acetic acid adsorbed on GaAs(100)-(2×2), ending in As-S pairs, coverage 0.78 per nm², intact by r2SCAN+rVV10 -> smallest H-acceptor separation among adsorbate-donated O-H···S hydrogen bonds 2.28 Å, largest change in C-O bond length on adsorption -0.027 Å, largest change in O-H bond length on adsorption 0.017 Å, largest change in C-C bond length on adsorption -0.004 Å
H2O2 adsorbed on fluorinated rutile SnO2(110), with 4.7 terminal F and 4.7 bridging F per nm², coverage 0.78 per nm², intact by r2SCAN+rVV10 (remark: the gap nearly closes, so it's sensitive to the cell and method) -> smallest H-acceptor separation among adsorbate-donated O-H···F hydrogen bonds 1.75 Å, largest change in O-O bond length on adsorption -0.028 Å, largest change in O-H bond length on adsorption 0.015 Å
N2H4 on GaN(0001) with 75% of top Ga sites capped by OH and 25% by H2O, coverage 0.95 per nm², intact by r2SCAN+rVV10 (remark: the slab has an unscreened polarization field; the surface is metastable, as it has a lower form; at best metastable, as a reacted form is lower in r2SCAN+rVV10) -> min. d(H···N), H-bond with surface O-H as the donor 1.65 Å, largest change in N-H bond length on adsorption 0.012 Å, largest change in N-N bond length on adsorption -0.001 Å